Calculated properties

At the HSE06+D3 level, WMoSTe3 (space group No. 6) shows an atomic volume of 23.5 Å³/atom. At the r2SCAN+D3(BJ) level, ordered Hf0.75Ti0.25Te2 (space group No. 166) shows an atomic volume of 30.8 Å³/atom. At the PET-MAD-S 1.6 (machine-learned potential) level, Ti6N5 (space group C2/m) shows an atomic volume of 10.3 Å³/atom. At the PET-OMat-S (machine-learned potential) level, ordered PbTe0.5S0.5 (space group No. 47) shows an atomic volume of 31.3 Å³/atom. According to HSEsol, LaY2B6 (space group No. 166) has an atomic volume of 12.5 Å³/atom. At the MACE-MPA-0 (machine-learned potential) level, Zr4V8W4C5N3 (space group No. 42) shows an atomic volume of 12.4 Å³/atom. At the SevenNet-0 (machine-learned potential) level, BaSeAs2O8 (space group No. 12) shows an atomic volume of 15.7 Å³/atom. At the SevenNet-0 (machine-learned potential) level, LaLu2NbO7 (space group No. 63) shows an atomic volume of 13.4 Å³/atom. At the r²SCAN level, CsMgTlTe2 (space group No. 12) shows an atomic volume of 41.2 Å³/atom. According to PET-OMAD-S (machine-learned potential), Nb2Ru (space group P-3m1) has an atomic volume of 16.0 Å³/atom. At the r2SCAN+D3(BJ) level, ordered GaSe0.5S0.5 (space group No. 10) shows an atomic volume of 23.1 Å³/atom. At the HSE06 level, Nb8SnAu3C4 (space group No. 44) shows an atomic volume of 15.0 Å³/atom.